When rhodium substituting for cobalt in Mg-La-Co compound MgLa2Co2 (P4/mbm) (1 in 12) is calculated with PET-OMat-S (machine-learned potential) (remark: doubtful: it relaxed to a cell whose proportions differ from the given one's by over 8%), the substitution energy is -1.26 eV.
We ran TPSS on H2NiC2N4 (Pnnm) and found that its maximum local spin moment is 1.533 μ_B.
We ran PBEsol+D3(BJ) on aluminum substituting for silicon in BaSi2TeO8 (C2/m) (1 in 6) and found that its net magnetic moment of the simulation cell (spin only) is 1 μ_B.
We ran DFT (PBEsol) on Ti5PtZn2 (I4/mmm) (remark: without LO-TO splitting) and found that its maximum zone-center phonon frequency (no LO-TO splitting) is 307 cm^-1.